transition state of the gas-phase reaction CoCp2 + Si(NH2)4 → Co(NHSi(NH2)3)Cp + CpH, quartet path; second reactant: a molecular model of an amino group; surface modeled: silicon nitride / ωB97X-D3(BJ) (remark: another of the model's groups binds in the highest saddle, which may lie too low) / bond-forming H···C distance 1.29 Å / forming-bond H-C Mayer BO 0.61
intermediate of the gas-phase silylation Rh(C2H4)2Cp + SiH4 → Rh(C2H4)2(SiH3) + CpH, S = 0, its only reacting bonds being the original Rh–C and the newly formed Rh–Si / ωB97X-D3(BJ) / H-C bond distance (bond that forms during the reaction) 2.49 Å / Mayer bond index of the H-C bond that the reaction creates 0.00
the transition state of the gas-phase protolysis Ru(C2H5)Cp(CO)2 + CH3OH → Ru(C2H5)(CH3O)(CO)2 + CpH, singlet path / ωB97X-D3(BJ) / bond-forming H···C distance 1.33 Å / forming-bond H-C Mayer BO 0.55